Calculated properties

r2SCAN+D3(BJ) gives Pd3TeS3Se2 (space group Cm, monoclinic) a Pd-site bond length averaged over the 6 nearest neighbours of 2.496 Å. r2SCAN meta-GGA predicts that Ba2IrPdO6 (space group Fm-3m) (on the lattice of Ba2IrNiO6) (remark: doubtful) has a Pd-site bond length averaged over the 6 nearest neighbours of 2.091 Å.